Calculated properties

Formula; Functional; Remark; Result
amorphous Ga23La22Te55 oxide; r2SCAN+rVV10; a learned potential made the glass; "isochoric specific heat capacity from harmonic phonons at 500 K 0.431 kJ/(kg K); isochoric specific heat capacity from harmonic phonons at 600 K 0.444 kJ/(kg K)"
amorphous Si44N32C24 at 2.489 g/cm³; r2SCAN+rVV10; a learned potential made the glass; "isochoric specific heat capacity from harmonic phonons at 100 K 0.182 kJ/(kg K); isochoric specific heat capacity from harmonic phonons at 150 K 0.351 kJ/(kg K); isochoric specific heat capacity from harmonic phonons at 200 K 0.508 kJ/(kg K); isochoric specific heat capacity from harmonic phonons at 250 K 0.641 kJ/(kg K); isochoric specific heat capacity from harmonic phonons at 300 K 0.749 kJ/(kg K); isochoric specific heat capacity from harmonic phonons at 400 K 0.906 kJ/(kg K)"